compound; space group; system; method; remark; result
cubic BAs; F-43m; interstitial Si; DD-RSH-CAM; -; "distance from the Si atom to its nearest neighbour, B (charge +2) 2.07 Å; distance from the Si atom to its nearest neighbour, B (charge 0) 1.90 Å; distance from the Si atom to its nearest neighbour, B (charge -1) 1.95 Å"
a-InGaZnO₄ obtained at a quenching rate of 270 K ps⁻¹; -; "In atom (bonded to 5 O; 3.96 Å from the defect) at an O vacancy (charge +2; the missing O was bonded to 2 In and 1 Zn; nearest metals Zn at 2.0 Å, In at 2.5 Å, In at 2.6 Å, Zn at 2.8 Å and Zn at 3.0 Å)"; HSE06 on r2SCAN geometries; "such values missed their lab check, which had only other elements; a learned potential made the glass; includes a lasting rearrangement of the glass"; quadrupole coupling C_Q of ¹¹⁵In -305 MHz
Mo; Im-3m; N-O pair (interstitial N and interstitial O), 108-site supercell, 2.86 Å apart, sharing 1 host neighbour, N beside 6 Mo, O beside 5 Mo; r²SCAN; -; "change in the relaxation volume on pairing -0.4 Å³; largest displacement of a host atom 0.41 Å; Bader charge of N -1.50 e; shortest N-Mo distance 1.96 Å; Bader charge of O -1.26 e; shortest O-Mo distance 1.96 Å"
reactant complex of the gas-phase reaction Ru(C2H5)Cp(CO) + cyclo[NHSiH2NHSiH2] → RuH(cyclo[NSiH2NHSiH2])(C2H5)Cp(CO); -; "singlet; second reactant: a molecular model of a silazane ring of two Si; surface modeled: silicon nitride"; ωB97M-V//ωB97X-D3(BJ); "not checked against measurements; a structure keeps a stray imaginary mode"; enthalpy at 298 K relative to the separated reactants -106.1 kJ/mol
a 5-atom Co cluster on monolayer WS2; -; lowest heaped or upright form; r2SCAN+rVV10; -; "shortest Co-Co distance within the cluster 2.30 Å; shortest distance to a surface S atom 2.07 Å; net Bader charge on the cluster 1.24 e; net Hirshfeld spin moment on the cluster 7.5 μB; adhesion energy against the free cluster frozen in this shape (positive if bound) 3.94 eV"
zinc interstitial in amorphous Al₂SiO₅; -; for q = +2, averaged over cells with only the lowest-energy site of each counted; r²SCAN; a learned potential made the glass; "Bader charge of Zn 1.40 e; net spin moment 0 μB"
isolated slab with 8 metal-atom layers built from bulk P42/nmc ZrO₂ in the (100) orientation; -; orientation given for a 3.6 × 3.6 × 5.2 Å bulk cell, 1 × 2 nitrogen atoms replacing 1 × 3 oxygen atoms per 37 Å² cell on each face; r2SCAN+rVV10; "not checked against measurements; it may have no barrier to the lower form; only metastable"; "change from the bulk in the spacing between cation layers 1 and 2 (counted from the surface, mean of both faces) -7.6 %; change from the bulk in the spacing between cation layers 2 and 3 (counted from the surface, mean of both faces) -5.6 %; change from the bulk in the spacing between cation layers 3 and 4 (counted from the surface, mean of both faces) 6.7 %; change from the bulk in the spacing between cation layers 4 and 5 (counted from the surface, mean of both faces) -5.0 %"
the gas-phase dissociative electron attachment e⁻ + Nb(OEt)4 → Nb(OEt)3⁻ + OEt; -; -; PBE0-D3(BJ)//ωB97X-D3(BJ); "not checked against measurements; a structure keeps a stray imaginary mode"; thermochemical threshold energy at 0 K 3.73 eV
N diffusion toward the bulk at the Ru(0001) surface; -; weakest-bound N_ads of 3 per cell (5.2 atoms nm⁻²), starting in the first 2.15 Å below the surface and ending 2.15–4.3 Å below it, both at minimum-energy sites, coadsorbates staying on the surface; rev-vdW-DF2; not checked against measurements; "overall barrier (without zero-point energy) 1.73 eV; zero-point correction to the barrier -0.02 eV; rate prefactor (300 °C) 8.1e+12 s⁻¹"
amorphous In-Ga-Zn oxide (In:Ga:Zn = 4:1:1); -; O atom (bonded to 3 In and 1 Ga at 1.89 to 2.40 Å), defect-free, quenched sample 4; LAK on r2SCAN geometries; "such values missed their lab check; a learned potential made the glass"; quadrupole coupling C_Q of ¹⁷O -1.72 MHz
sapphire (Al₂O₃); -; (Ge_Al + Va_O) complex, charge -2, spin 1/2, about C1 symmetry, nucleus: Al with 5 O at 1.84 to 2.03 Å, 2.68 Å from the atom with the most spin; HSE; the isotropic part lacks core polarization; "principal ²⁷Al hyperfine value (smallest in size) 63.9 MHz; principal ²⁷Al hyperfine value (middle in size) 64.0 MHz; principal ²⁷Al hyperfine value (largest in size) 80.6 MHz"
amorphous 4:2:3 indium-gallium-zinc oxide; -; "O atom (bonded to 1 In, 1 Ga and 1 Zn; 3.34 Å from the defect) at an O vacancy (charge 0; the missing O was bonded to 1 In, 1 Ga and 2 Zn; nearest metals Ga at 1.7 Å, Zn at 1.9 Å, Zn at 2.0 Å, In at 2.9 Å and Ga at 3.2 Å)"; r²SCAN; "such values missed their lab check; a learned potential made the glass"; "quadrupole coupling C_Q of ¹⁷O 5.53 MHz; field-gradient asymmetry η 0.26"